DFT results

[GGA-PBEsol] GaAl₃N₄ (P3m1), Gaᵢ× center, 32-atom cell, from the pure elements: ΔEf = 9.1 eV
[GGA-PBEsol] PtPd₅Si₃ (Cm), Si_Pd× center (site 2 of 3), 27-atom cell, from the pure elements: ΔEf = 2.5 eV
[PET-OMat-S (machine-learned potential)] boron nitride (P6̄m2), V_N× center (site 2 of 2), 36-atom cell, N-rich (remark: doubtful: it includes the strain energy of another functional's geometry): ΔEf = 7.2 eV
[PET-MAD-S 1.6 (machine-learned potential)] ZrTiInC (P6̄m2), Tiᵢ× center, 32-atom cell, from the pure elements: ΔEf = 3.8 eV
[GGA-PBEsol] Li4Rh2ZnPb (R3m), neutral Zn-on-Li antisite (site 4 of 4), 32-atom cell, from the pure elements: ΔEf = -0.2 eV
[PBE+D3(BJ)] 15R-silicon carbide, Si_C× center (site 2 of 5), 40-atom cell, C-rich (remark: doubtful: it includes the strain energy of another functional's geometry): ΔEf = 5.1 eV
[PBE+D3(BJ)] cuprite cuprous oxide, Fᵢ× center, 24-atom cell, O-rich (remark: doubtful: it includes the strain energy of another functional's geometry): ΔEf = -1.7 eV
[LDA] HgZnS₂ (P3m1), Hg_Zn× center, 36-atom cell, from the pure elements (remark: doubtful: it includes the strain energy of another functional's geometry): ΔEf = 1.1 eV
[PBE+D3(BJ)] PbZnSeTe (R3m), V_Se× center, 28-atom cell, from the pure elements: ΔEf = 1.6 eV
[vdW-DF2] Mo2SSe2Te (P3m1), neutral S vacancy, 24-atom cell, from the pure elements (remark: doubtful: it includes the strain energy of another functional's geometry): ΔEf = 3.1 eV
[GGA-PBEsol] indium phosphide, V_P× center, 32-atom cell, In-rich: ΔEf = 2.3 eV
[MACE-MPA-0 (machine-learned potential)] HfSn₃O₈ (P2/m), Liᵢ× center, 24-atom cell, from the pure elements: ΔEf = -1.4 eV
[GGA-PBE] 211 MAX phase Nb₂AlC, V_Al× center, 32-atom cell, from the pure elements (remark: doubtful): ΔEf = 3.2 eV
[GGA-PBE] InGa₂AlO₆ (R3), V_Ga× center (site 2 of 2), 40-atom cell, from the pure elements: ΔEf = 8.2 eV
[PET-OMat-S (machine-learned potential)] tungstenite (tungsten disulfide) (P6₃/mmc), V_W× center, 24-atom cell, W-rich (remark: doubtful: it includes the strain energy of another functional's geometry): ΔEf = 6.1 eV
[PBE+D3(BJ)] InAlAs₂ (Ima2), V_Al× center (site 2 of 2), 32-atom cell, from the pure elements (remark: doubtful: it includes the strain energy of another functional's geometry): ΔEf = 3.7 eV